Computed values

Within r2SCAN, CsRh3PtGe3 (space group Cmmm) is found to have an enthalpy of formation of -0.47 eV per atom. Ru3Ge4As3 (space group R-3m) was studied in r2SCAN, where its enthalpy of formation equals -0.21 eV per atom.